Task: estimate the r2SCAN result for the point defect Cs_Rb in Rb2PdH6 [Fm-3m, cubic] (1 in every 8 substituted).
Answer: unit-cell edge length a 8.593 Å, average of the 12 shortest interatomic distances from the doping site 3.146 Å and ΔV_atom/V_atom 2.372 %

Q: What does PBEsol give for the (100) face of LaIrGeN [P4/nmm, tetragonal] (10.1 Å thin film)?
A: The γ_surf is 1.43 J/m2.

Task: estimate the WC result for Li2TlICl2 [I-42m, tetragonal].
Answer: atomic volume 26.5 Å^3/atom

Q: What does r2SCAN+D3(BJ) give for the (11-20) surface of V2AlN [P63/mmc] (4.3 Å film)?
A: The work function φ is 3.85 eV.

Q: What does optPBE-vdW give for the neutral point defect Va_U (site 1 of 2) in SrCaU2O8 [P2/m, monoclinic] (cell size N_atoms = 24)?
A: The theoretical widest DOS gap near the Fermi level EF is 1.057 eV and the theoretical E_LUMO − E_HOMO is 0.532 eV.

Task: estimate the PBEsol result for MgGa2S2Te2 [P1, triclinic].
Answer: mean electronic dielectric constant ε∞ 7.371 and direction-averaged n(0) 2.715

Task: estimate the PBEsol result for the (110) face of Fe2IrAl3 [P4/mmm, tetragonal] (8.2 Å thin film).
Answer: net magnetic moment μ 0.46 μB per atom

Q: What does PBEsol give for the neutral point defect Y_i in YCuZnAl2 [I4mm, tetragonal] (cell size N_atoms = 25) (remark: doubtful: the average over energy may be far from the value at the Fermi level itself, and can even change the other way)?
A: The mean density of states in a window of roughly ±0.4 eV centred on EF is 0.385 states/eV per atom.